Compound & Space group & Functional & Cohesive energy correction ΔE_coh from AFQMC [eV/atom] \\
\hline
In2TeS4 & #87 & AFQMC on cohesion (against r²SCAN) & 0.10 \\
chalcopyrite CuAlS2 & #122 & AFQMC on cohesion (against r²SCAN) & 0.02 \\